Simulation summary

* Li2TlCl3, (010) film, about 8 Å thick (on the ordered crystal's own axes): PBEsol E_vac − E_CBM 2.94 eV
* TiCrC (space group R3m), (11-20) surface, 7.4 Å film: LDA (remark: doubtful: it includes the strain energy of another functional's geometry) surface energy 3.31 J m-2